Simulation summary

crystal	space group	case	functional	remark	result	experimental value
electron-attachment-induced fragmentation of vapor-phase SbOCl into SbCl⁻ and neutral O	-	-	CCSD(T)//ωB97X-D3(BJ)	not checked against measurements	minimum energy thermochemically required for the reaction at 0 K 3.03 eV	-
reaction MoHCp(CO)3(g) + 10/3 O3(g) → Mo(s) + 5 CO2(g) + 3 CO(g) + 3 H2(g)	-	-	rev-vdW-DF2	this method missed its lab check, putting depositions too far uphill	reaction energy (electronic) -21.84 eV; reaction free energy at 200 °C with each gas at 1 bar -26.46 eV; reaction free energy at 300 °C with each gas at 1 bar -27.33 eV; reaction free energy at 400 °C with each gas at 1 bar -28.20 eV	-
zinc-blende GaP	F-43m	Ti on Ga's site, in its lowest form at each charge	DD-r2SCAN	not checked against measurements	(0/−) thermodynamic transition level above the valence band edge 1.52 eV; ∂(ε(0/-1) − E_VBM)/∂P 6 meV/GPa; pressure dependence of the (0/-1) level depth below E_C, d(E_C − E_T)/dP -23 meV/GPa	GaP (F-43m): defect level below the conduction band = 0.5 eV (for Ti, acceptor)
gaseous ZnCl2	-	10 Pa in 100 Pa of N2	unimolecular rate theory on ωB97M(2)//PBE0-D3(BJ)	the same calculation in ωB97M-V missed its lab check on main-group rates	log₁₀ k_uni,tot (s⁻¹), upper bound for one-step decomposition at T = 100 °C -47.8; log₁₀ k_uni,tot (s⁻¹), upper bound for one-step decomposition at T = 200 °C -35.4; log₁₀ k_uni,tot (s⁻¹), upper bound for one-step decomposition at T = 300 °C -27.4; log₁₀ k_uni,tot (s⁻¹), upper bound for one-step decomposition at T = 400 °C -21.8	-
gaseous Ta(NtBu)(NEt2)3	-	-	PBE0-D3(BJ)	-	smallest Ta-N interatomic distance, central atom to ligand 1.771 Å; longest Ta–N distance from central atom to ligand 2.004 Å; intrinsic atomic orbital (IAO) charge of the central Ta atom 1.37 e; net atomic charge of the central tantalum atom by Bader partitioning 2.55 e	-
calcium-doped wurtzite ZnO (8.33% of cation sites)	-	(0001) film at -1% biaxial strain, one quasi-random Zn44Ca4O48 cell	PBEsol	not checked against measurements	κ_⊥ (static, perpendicular to c, fixed strain) 9.41; static dielectric tensor component ε_33 at fixed strain 10.40	-
gas-phase electron-impact dissociative ionization BCl(AsH3) + e⁻ → Cl⁺ + B(AsH3) + 2e⁻	-	-	r2SCAN-D4//ωB97X-D3(BJ)	not checked against measurements; the neutral has a lower form	minimum energy thermochemically required for the reaction at 0 K 17.88 eV	-
dissociation of adsorbed O3 into adsorbed O2 and O on O-precovered Ir(111) (5.8 O atoms per nm²)	-	1.03 nm² cell	rev-vdW-DF2	this method missed its lab check on clean surfaces' barriers; an adsorbed state may be short-lived; it may split as it lands; no saddle was found on the path	barrier along the proposed path, relative to the adsorbed reactant 0.00 eV	-
an adlayer of Cp on Rh(211)	-	1.78 nm² cell	rev-vdW-DF2	not checked against measurements	average formation energy per adsorbate at a coverage of 0.6 nm⁻², relative to gas-phase CH4 and H2 3.50 eV; average formation energy per adsorbate at a coverage of 1.1 nm⁻², relative to gas-phase CH4 and H2 3.52 eV; average formation energy per adsorbate at a coverage of 1.7 nm⁻², relative to gas-phase CH4 and H2 3.60 eV; average formation energy per adsorbate at a coverage of 2.2 nm⁻², relative to gas-phase CH4 and H2 3.64 eV; average formation energy per adsorbate at a coverage of 2.8 nm⁻², relative to gas-phase CH4 and H2 3.92 eV; average formation energy per adsorbate at a coverage of 3.4 nm⁻², relative to gas-phase CH4 and H2 4.07 eV	-
gaseous ScCl2	-	-	ωB97M-V//ωB97X-D3(BJ)	-	spin multiplicity M of the ground electronic state 2	-
amorphous Al2O3 surface with OH at an areal density of 7.2 nm⁻²	-	O atom (bonded to C, and to Al of the surface) of intact adsorbed acetic acid, coverage 0.90 per nm²	HSE06 ΔSCF on r2SCAN+rVV10 geometries	not checked against measurements; one small patch, and a learned potential made the glass; the surface is metastable, as it has a lower form	O 1s binding energy minus that of O bonded to C in gaseous AcOH -0.04 eV	-
TaNBr4* dissociation to TaNBr3* + Br* over ε-TaN(10-11) with N termination	-	-	harmonic transition-state theory on r2SCAN+rVV10//rev-vdW-DF2	the same calculation in rev-vdW-DF2 missed its lab check on barriers	log10 of the forward rate constant in s⁻¹ at 200 °C 10.6; log10 of the forward rate constant in s⁻¹ at 300 °C 10.9; log10 of the forward rate constant in s⁻¹ at 400 °C 11.1; log10 of the reverse rate constant in s⁻¹ at 300 °C, per site at unit coverages -1.7	-
B-doped AlN in the planar-constrained layered hexagonal phase (8.33% overall cation substitution, dopants only in every other (0001) plane)	-	stress-free, Al44B4N48 cell	r2SCAN+rVV10	-	average Bader charge of Al 2.52 e; average Bader charge of B 2.25 e; average Bader charge of N -2.50 e	-
gas-phase dissociative ionization e⁻ + SiH2(NsBu2) → SiH(NsBu2) + H⁺ + 2 e⁻	-	-	PBE0-D3(BJ)//ωB97X-D3(BJ)	not checked against measurements	minimum energy thermochemically required for the reaction at 0 K 15.85 eV	-
elemental silicon (Si)	-	Se(Si)–B(Si) pair, charge +1, atom: Si with 3 Si at 2.35 to 2.36 Å and 1 Se at 2.50 Å, 2.5 Å from the defect	PBEsol ΔSCF on r2SCAN geometries	such values missed their lab check; one k-point can split like atoms by about 0.3 eV; the frozen core may make Si's shifts 10 to 20% too large; less sure, as charge may have moved towards the hole	Si 2p XPS chemical shift relative to the defect-free host 1.02 eV	-
GeO2/Ge(110) stack	-	O atom (bonded to 2 Ge at 1.74 Å with an angle of 143°; 5.6 Å into the amorphous GeO2 from the interface) in a stack	PBEsol ΔSCF on HSE06 geometries	atoms' shifts narrowly missed their lab check; one small model of the interface	O 1s chemical shift from the average binding energy in the bulk-like region of the amorphous GeO2 0.05 eV; O 1s binding-energy shift in the initial-state approximation, referenced to the mean line inside the amorphous GeO2 layer -0.02 eV; electronic relaxation contribution to the O 1s BE shift from the average over interior oxygen atoms of the amorphous GeO2 0.07 eV	-